crystal; space group; system; theory; theoretical band gap [eV]
RhCu₄Zn₅(101) slab; P4/mmm; 5.8 Å film; r2SCAN+SOC; 0.00
Pt2AgS3; P-3m1; -; DFT-r2SCAN; 0.46